First-principles data

At the PBEsol level, ordered Ba0.5Ca0.5TiO3 [No. 225] shows an enthalpy of formation of -3.22 eV atom⁻¹.